Q: What does PET-OMat-S (machine-learned potential) give for Sn substituting for As in LiFeAs in P4/nmm (1 in 8)?
A: The substitution energy is 1.28 eV.

Task: estimate the RPBE result for a tin substitutional on gallium in InGaZnO$_4$ (indium gallium zinc oxide) in R3m, No. 160 (1/4 substitution) (remark: doubtful: it includes the strain energy of another functional's geometry).
Answer: substitution energy 2.08 eV

Q: What does r2SCAN give for a germanium substitutional on silicon in LaPt$_3$Si in Pmm2, No. 25 (1/6 substitution)?
A: The substitution energy is 0.80 eV.

Task: estimate the SCAN result for a boron substitutional on silicon (site 4 of 6) in GeSi$_{11}$ in P1, No. 1 (1/33 substitution) (remark: doubtful: it includes the strain energy of another functional's geometry).
Answer: substitution energy 0.85 eV

Task: estimate the LDA result for Nb substituting for Zr in ZrO2 in Pca21 (1 in 8) (remark: doubtful: it includes the strain energy of another functional's geometry).
Answer: substitution energy 3.37 eV

Task: estimate the r2SCAN result for a cadmium substitutional on aluminum in AlInO$_6$Sc$_2$ in R3, No. 146 (1/4 substitution).
Answer: substitution energy 7.13 eV

Task: estimate the PET-OMAD-S (machine-learned potential) result for Sr substituting for La in LaYAl2O6 in Imm2 (1 in 4).
Answer: substitution energy -0.30 eV

Task: estimate the PET-OMat-S (machine-learned potential) result for an iron substitutional on platinum in Cs$_2$H$_6$Pt in Fm-3m, No. 225 (1/4 substitution).
Answer: substitution energy 3.04 eV

Task: estimate the r²SCAN+rVV10 result for Sb substituting for Ge (site 7 of 11) in Ge11Si in P1 (1 in 22) (remark: doubtful: it includes the strain energy of another functional's geometry).
Answer: substitution energy 0.79 eV

Q: What does PBE+D3(BJ) give for a chlorine substitutional on sulfur (site 4 of 5) in Mo$_2$S$_5$Se$_3$W$_2$ in P3m1, No. 156 (1/15 substitution)?
A: The substitution energy is 1.57 eV.

Task: estimate the PBE result for a lead substitutional on indium (site 1 of 2) in GaInP$_2$ in P3m1, No. 156 (1/8 substitution) (remark: doubtful: it includes the strain energy of another functional's geometry).
Answer: substitution energy 1.44 eV

Q: What does PBEsol give for a bismuth substitutional on selenium in HfS$_3$SeZr in P3m1, No. 156 (1/4 substitution) (remark: doubtful: it includes the strain energy of another functional's geometry)?
A: The substitution energy is 2.17 eV.

Q: What does PBE+D3(BJ) give for an arsenic substitutional on sulfur (site 2 of 3) in S$_3$SeZr$_2$ in P3m1, No. 156 (1/12 substitution)?
A: The substitution energy is 2.19 eV.

Task: estimate the PBEsol result for a substitutional lithium dopant in Pt (platinum) in Fm-3m, No. 225 (1/27 substitution).
Answer: substitution energy -1.67 eV

Task: estimate the PET-OMAD-S (machine-learned potential) result for Bi substituting for As (next to 4 Ga) in Ga3AlAs4 in Amm2 (1 in 16).
Answer: substitution energy 1.08 eV

Q: What does PBE give for an indium substitutional on thallium in NaO$_2$Tl in R-3m, No. 166 (1/7 substitution) (remark: doubtful: it includes the strain energy of another functional's geometry)?
A: The substitution energy is -2.24 eV.

Q: What does PET-OMat-S (machine-learned potential) give for a lanthanum substitutional on hafnium in HfMgO$_5$Ti in C2/m, No. 12 (1/6 substitution)?
A: The substitution energy is 3.06 eV.

Q: What does MACE-MPA-0 (machine-learned potential) give for a lead substitutional on aluminum (next to 9 Al, 2 Mo and 3 Ru) in Al$_4$MoRu in Cmmm, No. 65 (1/24 substitution)?
A: The substitution energy is 2.32 eV.

Q: What does r2SCAN give for a tin substitutional on arsenic in Al$_2$AsSb in P-4m2, No. 115 (1/8 substitution) (remark: doubtful: it includes the strain energy of another functional's geometry)?
A: The substitution energy is 2.06 eV.

Task: estimate the LDA result for Ge substituting for In in InAlPAs in R3m (1 in 7).
Answer: substitution energy 0.93 eV

Task: estimate the LDA result for Cd substituting for Al in Al in Fm-3m (1 in 27) (remark: doubtful: it includes the strain energy of another functional's geometry).
Answer: substitution energy 0.44 eV

Task: estimate the PET-OMat-S (machine-learned potential) result for an aluminum substitutional on silicon (site 2 of 2) in HfO$_8$Si$_2$Sn in I-4m2, No. 119 (1/6 substitution).
Answer: substitution energy 1.81 eV

Task: estimate the PET-MAD-S 1.6 (machine-learned potential) result for a tin substitutional on antimony (5-fold site) in ThSb$_2$ (thorium diantimonide) in Cmme, No. 67 (+1.5% (110) epitaxial strain, dopant fraction 1/16).
Answer: substitution energy 1.46 eV

Task: estimate the SevenNet-l3i5 (machine-learned potential) result for a bismuth substitutional on germanium (site 2 of 2) in Ge$_2$HfO$_8$Zr in I-4, No. 82 (1/4 substitution).
Answer: substitution energy 3.16 eV

Q: What does LAK give for Bi substituting for Pb (site 1 of 3) in PbSnSe2 in P1 (1 in 6) (remark: doubtful: it includes the strain energy of another functional's geometry)?
A: The substitution energy is 1.38 eV.

Task: estimate the PBE result for a niobium substitutional on tantalum (site 1 of 2) in C$_2$SiTa in P3m1, No. 156 (1/8 substitution).
Answer: substitution energy 0.03 eV

Q: What does PET-OMat-S (machine-learned potential) give for an antimony substitutional on silicon (site 4 of 4) in IrPt$_3$Si$_4$ in Pm, No. 6 (1/16 substitution)?
A: The substitution energy is 1.69 eV.

Task: estimate the PET-OMat-S+D3(BJ) (machine-learned potential) result for a substitutional iodine dopant in Se (elemental selenium) in P3$_1$21, No. 152 (1/27 substitution).
Answer: substitution energy 0.20 eV

Task: estimate the PET-OMat-S (machine-learned potential) result for a niobium substitutional on hafnium in HfS$_4$V in P-3m1, No. 164 (1/4 substitution) (remark: doubtful: it includes the strain energy of another functional's geometry).
Answer: substitution energy 1.58 eV

Q: What does LDA give for Sb substituting for Ge (site 6 of 9) in Ge3Si in P3m1 (1 in 27) (remark: doubtful: it includes the strain energy of another functional's geometry)?
A: The substitution energy is 0.83 eV.

Task: estimate the r2SCAN result for Bi substituting for Ca in SrCaTi2O6 in I-42m (1 in 4).
Answer: substitution energy 5.93 eV

Task: estimate the r2SCAN result for a zinc substitutional on copper in AlCu$_2$GaO$_4$ in P-3m1, No. 164 (1/8 substitution) (remark: doubtful: it includes the strain energy of another functional's geometry).
Answer: substitution energy 0.74 eV